When polar orthorhombic ZrO₂ (Pca2₁) with C on 1.56% of anion sites, charge-compensated by vacancies on 1.56% of O sites (Zr₃₂CO₆₂ periodic cell, no epitaxial constraint, relaxed lattice) is calculated with r2SCAN+rVV10, the average Z*_Born(Zr) is 5.36 e, the average Z*_Born(O) is -2.71 e and the average Z*_Born(C) is -3.53 e.